First-principles data

Formula	Symmetry	System	Functional	Remark	Result	experiment
cubic perovskite AlLaO$_3$	-	-	DFT-LDA	-	m$_e$* 0.52 m_e	-
InGaScAlO$_6$	Cm	ε$_{biax}$ = -1.2% in the (001) plane	r2SCAN meta-GGA	-	calculated electronic band gap 3.66 eV	-
AgCdCoF$_6$	P$\bar{3}$1c	-	PBE+U	-	cell length a 5.603 Å; length of lattice vector c 9.435 Å	-
tin monophosphide (SnP)	P6$_3$/mmc	initial structure: wurtzite	r2SCAN meta-GGA	doubtful: it includes the strain energy of another functional's geometry	enthalpy of formation 0.06 eV atom⁻¹	-
InAlO$_3$	Cc	uniaxial strain ε = +1.5% along [010]	GGA-PBE	-	calculated direct band gap 2.235 eV	-
KLaTi$_2$O$_6$	Fm$\bar{3}$m	-	PET-MAD-S 1.6 (machine-learned potential)	doubtful	relative energy vs. Amm2 ordering 43.88 meV atom⁻¹	-
InCrCN	P4/mmm	-	AM05	-	net magnetic moment μ 0.60 μB per atom	-
Ca$_2$SrTi$_3$O$_9$	Amm2	uniaxial strain ε = -1.5% along [100]	PET-MAD-S 1.6 (machine-learned potential)	-	average volume per atom 11.6 Å^3/atom	-
In2GaP2Sb	I4mm	-	DFT-LDA	-	near-Fermi-level density of states (DOS, window half-width ≈ 0.2 eV) 0.506 states/eV per atom	-
TiTaSiGe	Pmmm	-	GGA-PBEsol	-	near-Fermi-level density of states (DOS, window half-width ≈ 0.2 eV) 0.469 states/eV per atom	-
Tl$_4$Ga$_4$S$_3$Se$_5$	P3m1	ε$_{biax}$ = -2% in the (0001) plane	PBE+D3(BJ)	-	calculated direct band gap 0.389 eV	-
WMo$_3$S$_6$Se$_2$	Pm	uniaxial strain ε = +1% along [010]	PET-OMat-S+D3(BJ) (machine-learned potential)	-	average volume per atom 18.2 Å^3/atom	-
Tl$_2$ZnZrS$_4$	C2/m	ε$_{biax}$ = +2% in the (001) plane	GGA-PBE	-	direction-averaged hole mass m$_h$ (harmonic mean) 0.580 m_e; E$_{strain}$ 3.705 meV atom⁻¹; avg. in-plane stress (+ = tension) 1.218 GPa	-
SrBi$_3$	Pm$\bar{3}$m	-	PET-MAD-S 1.6 (machine-learned potential)	-	longitudinal wave velocity of the polycrystalline aggregate 2.510 km/s; aggregate shear-wave velocity V$_S$ 1.010 km/s; θ$_D$^el 107.1 K	-
Sr$_2$BiTaO$_6$	P4/mmm	-	TPSS	-	near-Fermi-level density of states (DOS, window half-width ≈ 0.2 eV) 0.092 states/eV per atom	-
GaAlP$_2$	P3m1	-	GGA-PBEsol	-	average volume per atom 20.2 Å^3/atom	-
Mn8CoNiO10	P1	-	r2SCAN meta-GGA	-	maximum spin magnetic moment on a single atom 4.440 Bohr magnetons	-
ScZrCo4	F-43m	-	r2SCAN meta-GGA	-	near-Fermi-level density of states (DOS, window half-width ≈ 0.2 eV) 0.977 states/eV per atom	-
Pb$_3$TiZr$_2$O$_9$	Cmmm	under an applied pressure of 12 GPa	r2SCAN+rVV10	-	m$_e$* 0.85 m_e	-
Sn$_2$GeSi	P$\bar{4}$m2	+1% strain along the [110] axis, no transverse cell relaxation	PBE0	-	calculated electronic band gap 1.13 eV	-
titanium dioxide (TiO$_2$)	Pnma	ε$_{biax}$ = -1.5% in the (001) plane	MACE-MPA-0 (machine-learned potential)	doubtful	E$_{strain}$ 2.429 meV atom⁻¹; avg. in-plane stress (+ = tension) -1.487 GPa	-
TiSi$_2$O$_6$	C2	ε$_{biax}$ = -1.6% in the (001) plane	GGA-PBEsol	-	cell length a 9.253 Å; b lattice parameter 4.886 Å; length of lattice vector c 5.692 Å; theoretical density 2.582 g/cc; average nearest-neighbour interatomic distance 1.646 Å; minimum distance from Si to its nearest neighbors 1.624 Å	-
WAl	P4/mmm	-	GGA-PBEsol	-	calculated electronic band gap 0.00 eV	-
cubic perovskite strontium titanate	-	same cell size and shape as SrNbO$_3$	RPBE	-	calculated electronic band gap 1.70 eV	unstrained SrTiO3 (perovskite, Pm-3m): band gap = 3.27 eV